Simulation summary

We ran r2SCAN+D4 on FrAuSe(100) surface (Cmcm) (film thickness 3.6 Å) and found that its specific surface energy is 0.2 J/m^2. When the (001) surface of NbMn4P2 (P42/mnm) (3.6 Å film) is calculated with DFT-r2SCAN, the workfunction is 4.5 eV. We ran DFT-r2SCAN on manganese replacing chromium (Mn_Cr) in Y2CrFe (R3m) (1-in-7 replacement) and found that its density of states within about 0.4 eV of the Fermi energy is 0.988 states/eV per atom. We ran TASK on Mn substituting for Li in LiNbO2 (P63/mmc) (25% Mn) and found that its total magnetization of the cell is 3.988 Bohr magnetons and its max. atomic spin moment ms is 3.895 Bohr magnetons. We ran DFT-r2SCAN on the (110) surface of Au5Ga2Ge2 (C2/m) (10.5 Å film) and found that its workfunction is 4.6 eV. We ran DFT-PBEsol on Ge3Si5 (I-42m) and found that its formation energy is 0.0 eV atom⁻¹. When vanadium replacing chromium in Cu2CoCrO4 (C2/m) (1-in-4 replacement) is calculated with DFT-PBEsol, the total magnetization of the cell is 1 Bohr magnetons and the max. atomic spin moment ms is 2.282 Bohr magnetons. When iron tetrachloride (FeCl4) (Cmmm) is calculated with HISS, the computed maximum bandgap in the neighbourhood of the Fermi energy is 1.011 eV, the computed HOMO-LUMO gap is 1.011 eV and the max. atomic spin moment ms is 2.399 Bohr magnetons.